Computed values

- substrate-free SnO2 film (tetragonal rutile, P42/mnm) with (100) orientation and 6 layers of cations, 2×1 cell, with 1 × (O replaced by 2 F) on each face per 30 Å² cell: r2SCAN+rVV10 (remark: not checked against measurements) surface stress along the 6.40 Å cell edge (tensile positive) 1.67 N/m, diagonal component of the surface stress tensor perpendicular to the 6.40 Å lattice vector (tension taken as positive) -0.10 N/m, magnitude of the shear component of the surface stress along the 6.40 Å axis 0.00 N/m
- amorphous ternary oxide containing gallium and zinc in a mole ratio of 5 to 1, O atom (neighbours Ga at 1.84 Å (which has 4 O), Ga at 1.85 Å (4 O), Ga at 1.93 Å (3 O); 3.67 Å from the defect) at an O vacancy (charge +1; the missing O was bonded to 3 Ga; nearest metals Ga at 1.8 Å, Ga at 2.1 Å, Ga at 2.6 Å, Ga at 3.1 Å and Ga at 3.1 Å): r²SCAN (remark: not checked against measurements; a learned potential made the glass; this form is never the stable one in HSE06) contact hyperfine parameter for O-17 -58.8 MHz, ¹⁷O HFC tensor principal value of least magnitude -50.8 MHz, oxygen-17 principal hyperfine parameter A of intermediate magnitude -50.9 MHz, principal ¹⁷O hyperfine coupling constant of largest magnitude -74.6 MHz
- Hf on the Al site at the 180° domain boundary on the (21-30) plane in wurtzite AlN, an IDB* with a kink every 2½ cells, whose step moves those kinks, charge +1, one defect per 82 Å² of wall: HSE06 on r2SCAN+rVV10 geometries (remark: not checked against measurements; uncorrected for its images' field, which can attract the wall) Ea for the wall step through the defect, easier direction 0.733 eV, energy barrier for the domain wall to step through the defect in the harder direction 0.743 eV, overall barrier to wall passage through the defect, lower-barrier direction 1.076 eV, highest overall energy barrier for domain-wall motion past the defect in the harder direction 1.085 eV
- silicon-doped ZrO2, monoclinic P21/c polymorph, 6.25% cation-site doping, clamped to the polar phase's (001) plane at -3% biaxial strain, in its own lowest orientation, one quasi-random Zr30Si2O64 cell: HSE06 on r2SCAN+rVV10 geometries (remark: not checked against measurements) energy difference from the polar Pca2_1 film, E − E_film(Pca2_1) -55.0 meV per formula unit
- a-InGaZnO4, O atom (bonded to 1 In and 2 Ga; to 1 In, 2 Ga and 1 Zn without the defect; 2.86 Å from the defect) at interstitial H (charge +1; as a hydroxyl; nearest metals Ga at 2.3 Å, Zn at 2.6 Å, In at 2.8 Å, In at 2.9 Å and In at 3.0 Å): HSE06 on r2SCAN geometries (remark: such values missed their lab check; a learned potential made the glass; includes a lasting rearrangement of the glass) nuclear quadrupole coupling constant C_Q of ¹⁷O 4.56 MHz
- a-InGaZnO (In:Ga:Zn = 1:1:4), Zn atom (bonded to 4 O; 3.31 Å from the defect) at an O vacancy holding one H (charge +1; as H on metal; the missing O was bonded to 1 In and 3 Zn; nearest metals Zn at 1.7 Å, Zn at 1.9 Å, In at 2.2 Å, Zn at 2.5 Å and Ga at 3.6 Å): r²SCAN (remark: such values missed their lab check; a learned potential made the glass) ⁶⁷Zn NMR quadrupolar coupling parameter C_Q -18.4 MHz, EFG asymmetry parameter η 0.82
- C–Ta pair (neutral atoms, isolated), lowest electronic state found, head-on collision, by centre-of-mass energy: scalar-relativistic r2SCAN (remark: not checked against measurements) distance of closest approach at 300 eV 0.636 angstrom, distance of closest approach at 1000 eV 0.4368 angstrom, distance of closest approach at 3000 eV 0.2902 angstrom
- La3V2N6 (space group I4/mmm), r2SCAN structure: r²SCAN G/A (ballistic) across (001) 0.0662 ×10¹⁵ S/m², G/A (ballistic) across (100) 0.286 ×10¹⁵ S/m², G/A (ballistic) across (110) 0.303 ×10¹⁵ S/m², G/A (ballistic) across (101) 0.281 ×10¹⁵ S/m², G/A (ballistic) across (111) 0.300 ×10¹⁵ S/m²